First-principles data

Within PBE0-D3(BJ)/SMD//B3LYP-D4, Hf-O bond breaking in the cluster Hf(OH)3-OZr(OH)3, modelling doped or mixed HfO2, by OH⁻ in aqueous solution (hydrolysis reaction, 3 additional explicit waters, etchant concentration 1 mol/L) (remark: this method missed its lab check; the metal has fewer neighbors than in many solids, so may react far more easily than its film; the metal may hold too few waters; ωB97M-V's barriers on metals are below measured ones; forms with a further bridge, which can be much lower, were left out) is found to have a Δ‡G at 25 °C (greatest increase from the reactants or any preceding local minimum) of 53.9 kJ mol⁻¹ and a base-10 logarithm of the per-bond Eyring rate in s⁻¹ at 25 °C and an etchant concentration of 1 mol L⁻¹ of 3.4.
Si-Si bond cleavage in Si(SiH3)2(OH)-SiH3 (a cluster model of silicon) by OH⁻ in aqueous solution (4 extra explicit H2O, [etchant] = 1 M, associative pathway) was studied in PBE0-D3(BJ)/SMD//B3LYP-D4 (remark: this method missed its lab check), where its Δ‡G at 25 °C (greatest increase from the reactants or any preceding local minimum) equals 53.6 kJ mol⁻¹ and its base-10 logarithm of the per-bond Eyring rate in s⁻¹ at 25 °C and an etchant concentration of 1 mol L⁻¹ equals 3.4.
Within ωB97M-V/SMD//B3LYP-D4, the aqueous cleavage of the Si-O bond of Si(OH)3-OAl(OH)3⁻ (a cluster model of a silicate of Al) by acid hydrolysis with H3O⁺ (1 M etchant, 3 more waters treated explicitly, associative channel, distinct from the lowest-lying path found) (remark: this method missed its lab check; the metal has fewer neighbors than in many solids, so may react far more easily than its film; the metal may hold too few waters; forms with a further bridge, which can be much lower, were left out) is found to have a Δ‡G at 25 °C (greatest increase from the reactants or any preceding local minimum) of 85.8 kJ mol⁻¹.
Within PBE0-D3(BJ)/SMD//B3LYP-D4, aqueous-phase Si-N cleavage by HF + HCl in Si(NH2)(OH)2-NH2 (SiN cluster model) (+3 explicit H2O, [etchant] = 1 mol/L, preassociated, alternative path 2 (not the lowest), associative) (remark: this method missed its lab check; ωB97M-V's Si-N barriers are far below those from measured etch rates) is found to have a Δ‡G at 25 °C (greatest increase from the reactants or any preceding local minimum) of 51.8 kJ mol⁻¹.
the aqueous cleavage of the Si-C bond of Si(OH)3-C2H5 (a cluster model of a low-k film, as made or after a plasma) by HF2⁻ (3 further explicit waters, etchant at 1 mol/L, associative path) was studied in ωB97M-V/C-PCM//B3LYP-D4 (remark: this method missed its lab check), where its Δ‡G at 25 °C (greatest increase from the reactants or any preceding local minimum) equals 165.5 kJ mol⁻¹ and its base-10 logarithm of the per-bond Eyring rate in s⁻¹ at 25 °C and an etchant concentration of 1 mol L⁻¹ equals -16.2.
Within ωB97M-V/C-PCM//B3LYP-D4, the aqueous cleavage of the Si-P bond of SiF3-PH2 (a cluster model of phosphorus-doped silicon) by HF (3 extra explicit H2O, [etchant] = 1 M, associative pathway) (remark: this method missed its lab check) is found to have a Δ‡G at 25 °C (greatest increase from the reactants or any preceding local minimum) of 42.6 kJ mol⁻¹ and a base-10 logarithm of the per-bond Eyring rate in s⁻¹ at 25 °C and an etchant concentration of 1 mol L⁻¹ of 5.3.
Within LC-ωPBE-D3(BJ)/SMD//B3LYP-D4, the attack of H3PO4 on SiF3-OGa(OH)2(H2O) (a cluster representing gallium silicate) that breaks the Si–O bond in water (3 extra explicit H2O, [etchant] = 1 M, associative pathway) (remark: this method missed its lab check; the metal has fewer neighbors than in many solids, so may react far more easily than its film; the metal may hold too few waters; forms with a further bridge, which can be much lower, were left out) is found to have a Δ‡G at 25 °C (greatest increase from the reactants or any preceding local minimum) of 35.1 kJ mol⁻¹ and a base-10 logarithm of the per-bond Eyring rate in s⁻¹ at 25 °C and an etchant concentration of 1 mol L⁻¹ of 6.6.
the aqueous cleavage of the Ge-Ge bond of GeH-Ge at a corner of a ten-atom cage cut from germanium and capped with H, as on a (111) face (a cluster model of germanium) by OH⁻ (3 further explicit waters, etchant at 1 mol/L, direct path with no adduct) was studied in PBE0-D3(BJ)/SMD//B3LYP-D4 (remark: this method missed its lab check; ωB97M-V's barriers for Ge and SiGe are far above those from measured etch rates), where its Δ‡G at 25 °C (greatest increase from the reactants or any preceding local minimum) equals 123.4 kJ mol⁻¹ and its base-10 logarithm of the per-bond Eyring rate in s⁻¹ at 25 °C and an etchant concentration of 1 mol L⁻¹ equals -8.8.
Within ωB97M-V/SMD//B3LYP-D4, the aqueous cleavage of the Mo-O bond of MoO2(OH)-OMoO2OH (a cluster model of MoO3) by two HF (3 further explicit waters, etchant at 1 mol/L, its parts already together, a path on which the metal first binds the new group) (remark: this method missed its lab check; a lower path may exist; the metal has fewer neighbors than in many solids, so may react far more easily than its film; the metal may hold too few waters; ωB97M-V's barriers on metals are below measured ones; forms with a further bridge, which can be much lower, were left out) is found to have a Δ‡G at 25 °C (greatest increase from the reactants or any preceding local minimum) of 21.6 kJ mol⁻¹ and a log10 of the reaction rate per bond in 1/s from the Eyring equation at 25 °C with the preassociated etchant complex at 1 M of 9.0.
Within DLPNO-CCSD(T)/CBS//B3LYP-D4 plus ωB97M-V/SMD solvation, the wet-chemical oxidation of the Si-H bond in a Si(SiH3)F2-H cluster representing silicon by aqueous ClO⁻ (stepwise oxidative pathway, 1 M etchant, 3 added explicit waters) (remark: this method missed its lab check; only the oxidant's O transfer was searched, and its Cl transfer may be much faster) is found to have a Δ‡G at 25 °C (greatest increase from the reactants or any preceding local minimum) of 45.9 kJ mol⁻¹ and a base-10 logarithm of the per-bond Eyring rate in s⁻¹ at 25 °C and an etchant concentration of 1 mol L⁻¹ of 4.7.
the aqueous cleavage of the Si-O bond of the silicon oxynitride cluster model Si(NH2)3-OSiH3 by HF2⁻ with NH4⁺ (associative reaction path, 1 M etchant as a preformed complex, 3 added explicit waters) was studied in ωB97M-V/SMD//B3LYP-D4 (remark: this method missed its lab check; probably overstates the barrier, as another protonated group would leave first), where its Δ‡G at 25 °C (greatest increase from the reactants or any preceding local minimum, counting those off the path) equals 95.8 kJ mol⁻¹ and its log10 of the reaction rate per bond in 1/s from the Eyring equation at 25 °C with the preassociated etchant complex at 1 M equals -4.0.
Si-O bond breaking by HF2⁻(aq) in SiO2 modeled as a SiF3-OSiH3 cluster (1 M etchant, 3 more waters treated explicitly, associative channel, distinct from the lowest-lying path found) was studied in PBE0-D3(BJ)/SMD//B3LYP-D4 (remark: this method missed its lab check), where its Δ‡G at 25 °C (greatest increase from the reactants or any preceding local minimum) equals 25.5 kJ mol⁻¹.
Within ωB97M-V/SMD//B3LYP-D4, the aqueous cleavage of the Si-O bond of SiF-O at a corner of the cage Si4O6, whose other corners bear H (a cluster model of SiO2) by water (helped by H3PO4) (1 M etchant, 3 more waters treated explicitly, associative channel, distinct from the lowest-lying path found) (remark: this method missed its lab check) is found to have a Δ‡G at 25 °C (greatest increase from the reactants or any preceding local minimum) of 40.5 kJ mol⁻¹.
Within LC-ωPBE-D3(BJ)/SMD//B3LYP-D4, the breaking of the Si–O bond of Si(CH3)2–O by H3PO4 in aqueous solution, in the Si(CH3)2O(SiH2O)2 ring representing a low-k organosilicate (1 M etchant, 3 more waters treated explicitly, associative channel, distinct from the lowest-lying path found) (remark: this method missed its lab check) is found to have a Δ‡G at 25 °C (greatest increase from the reactants or any preceding local minimum) of 101.5 kJ mol⁻¹.
the aqueous HF + H3PO4 etch step that breaks the Si-O bond of the SiO2 model cluster Si(OSiH3)(OH)F-OSiH3 (associative reaction path, 1 M etchant as a preformed complex, 3 added explicit waters) was studied in ωB97M-V/SMD//B3LYP-D4 (remark: this method missed its lab check), where its Δ‡G at 25 °C (greatest increase from the reactants or any preceding local minimum) equals 37.8 kJ mol⁻¹ and its log10 of the reaction rate per bond in 1/s from the Eyring equation at 25 °C with the preassociated etchant complex at 1 M equals 6.2.
Si-O bond breaking by OH⁻(aq) in SiO2 modeled as a Si(OH)F2-OSiH3 cluster (6 extra explicit H2O, [etchant] = 1 M, associative pathway) was studied in LC-ωPBE-D3(BJ)/SMD//B3LYP-D4 (remark: this method missed its lab check), where its Δ‡G at 25 °C (greatest increase from the reactants or any preceding local minimum) equals 64.8 kJ mol⁻¹ and its base-10 logarithm of the per-bond Eyring rate in s⁻¹ at 25 °C and an etchant concentration of 1 mol L⁻¹ equals 1.4.